{"formula": "AlN(10-10) surface with each top-layer Al capped by one NH2 and each top-layer N by one H", "case": "band of the symmetric N-H stretch of weakly hydrogen-bonded NH2 bonded to Al (one mode per cell) at the reacting site after the step N-H* + Hf(NMe2)4 → N-Hf(NMe2)3* + HNMe2, cell covering 0.9 square nanometres", "xc": "r2SCAN+rVV10", "remark": "noisy force constants; the product may have lower forms", "Cartesian interatomic force constant along the bond [eV/Å²]": 41.2}